Ga₂Mn₃Si in Cmmm, using the Mn₃Al₂Si cell parameters | HSEsol | density of states within about 0.2 eV of the Fermi energy 0.405 states/eV per atom | degree of spin polarisation around EF -35.13 % | maximum spin magnetic moment on a single atom 3.836 μB
GaV₃C in Cmcm, at 3 GPa | DFT-r2SCAN | density of states within about 0.2 eV of the Fermi energy 0.566 states/eV per atom
CoCu in Pm-3m | r²SCAN+SOC | density of states within about 0.2 eV of the Fermi energy 0.899 states/eV per atom | maximum spin magnetic moment on a single atom 1.796 μB | maximum on-site orbital magnetic moment (absolute value) 0.102 μB
MgHf2Pt4Zn in R-3m, +1.2% uniaxial strain along [0001] | r²SCAN+SOC | density of states within about 0.2 eV of the Fermi energy 0.465 states/eV per atom | E_strain 1.182 meV atom⁻¹ | uniaxial stress (+ tensile, − compressive) 1.684 GPa
Hf₃PN in Cmcm | optPBE-vdW | density of states within about 0.2 eV of the Fermi energy 0.301 states/eV per atom
rutile RuO₂, -0.5% equibiaxial strain in (110) | DFT-PBEsol | density of states within about 0.2 eV of the Fermi energy 0.588 states/eV per atom | E_strain 1.252 meV atom⁻¹ | average in-plane stress (tensile positive) -3.617 GPa
GaSe in I4/mmm | r²SCAN-L | density of states within about 0.2 eV of the Fermi energy 0.120 states/eV per atom
Ni₂Pt₃ in P1̄, moments aligned ferromagnetically | vdW-DF2 | density of states within about 0.2 eV of the Fermi energy 1.600 states/eV per atom | degree of spin polarisation around EF -40.89 % | maximum spin magnetic moment on a single atom 0.698 μB
LiCu₂Sc₃ in P4/mmm | WC | density of states within about 0.2 eV of the Fermi energy 0.839 states/eV per atom
AuPt₂Sr₆ in P3̄1m | PBEsol+SOC | density of states within about 0.2 eV of the Fermi energy 0.507 states/eV per atom
Pt₂Mg in Fd3̄m, using the MgNi₂ cell parameters | DFT-HSE06 | density of states within about 0.2 eV of the Fermi energy 0.320 states/eV per atom
W₅Ta₄ in C2/m | DFT-r2SCAN | density of states within about 0.2 eV of the Fermi energy 0.590 states/eV per atom
Ni8Zn in I4/mmm, -2% uniaxial strain along [110] | SOGGA | density of states within about 0.2 eV of the Fermi energy 1.568 states/eV per atom | degree of spin polarisation around EF -69.24 % | maximum spin magnetic moment on a single atom 0.492 μB
Cu₄BaP₂ in R3̄m, -3% equibiaxial strain in (0001) | BEEF-vdW | density of states within about 0.2 eV of the Fermi energy 0.306 states/eV per atom
Co₂LaGe₂ in I4/mmm | rev-vdW-DF2+U+SOC | density of states within about 0.2 eV of the Fermi energy 0.887 states/eV per atom
Nb₂TaP₃ in Immm, at 3 GPa | SCAN | density of states within about 0.2 eV of the Fermi energy 0.606 states/eV per atom
NiPtCo in P3m1, -1.5% equibiaxial strain in (112̄0) | DFT-r2SCAN | density of states within about 0.2 eV of the Fermi energy 0.969 states/eV per atom | Fermi velocity averaged over the Fermi surface 3.759 10⁵ m/s | degree of spin polarisation around EF -69.01 % | maximum spin magnetic moment on a single atom 1.987 μB
Cu₃LaP₂ in P3̄m1 | OFR2 | density of states within about 0.2 eV of the Fermi energy 0.086 states/eV per atom
KBaTa2O6 in Fm-3m | DFT-HSE06 | density of states within about 0.2 eV of the Fermi energy 0.138 states/eV per atom
Gd₂SbO₂ in I4/mmm | DFT-r2SCAN | density of states within about 0.2 eV of the Fermi energy 0.134 states/eV per atom | degree of spin polarisation around EF -2.24 % | maximum spin magnetic moment on a single atom 6.754 μB
NiNbTa₂Zr₂ in C2/m | LDA (VWN) (remark: doubtful: the average over energy may be far from the value at the Fermi level itself, and can even change the other way) | density of states within about 0.2 eV of the Fermi energy 1.002 states/eV per atom
Ni₂PtFe₆ in P3̄m1 | AM05 | density of states within about 0.2 eV of the Fermi energy 1.054 states/eV per atom | degree of spin polarisation around EF -65.06 % | maximum spin magnetic moment on a single atom 2.636 μB
ZnLi₃ in Fm3̄m | WC | density of states within about 0.2 eV of the Fermi energy 0.437 states/eV per atom | Fermi velocity averaged over the Fermi surface 7.685 10⁵ m/s | second-order elastic constant C11 32.13 GPa | second-order elastic constant C12 33.10 GPa | second-order elastic constant C44 27.20 GPa
CsCl-type AlPd, +0.8% equibiaxial strain in (001) | DFT (LDA) | density of states within about 0.2 eV of the Fermi energy 0.312 states/eV per atom | Fermi velocity averaged over the Fermi surface 10.50 10⁵ m/s